Calculated properties

| Crystal | Symmetry | System | Functional | Remark | E_vac − E_CBM [eV] |
|---|---|---|---|---|---|
| Ca2HfPbO6 | P21/c | (010) surface, 5.8 Å film | HISS | - | 3.12 |
| LiSrBi | No. 129 | (100) surface, 9.6 Å film | hybrid DFT (HSE06) | - | 2.74 |
| GaBN₂ | No. 156 | (11-20) surface, 5.7 Å film | DFT (r2SCAN) | - | 3.10 |
| SnGe₄SSe₄ | No. 160 | (11-20) surface, 7.9 Å film | HISS | - | 3.85 |
| HfMoO₄ | No. 141 | (110) surface, 5.3 Å film | N12 | - | 3.17 |
| GaMoO₄F | No. 129 | (100) surface, 13.6 Å film | DFT-PBEsol | - | 5.00 |
| Hf₃S₃Se₂Te | - | neutral tellurium-on-sulfur antisite (Te_S) in a sheet, 36-atom cell | AM05 | doubtful | 4.99 |
| ZrTeS4 | P2/m | sheet, 2 layers | r2SCAN+D3(BJ) | - | 4.81 |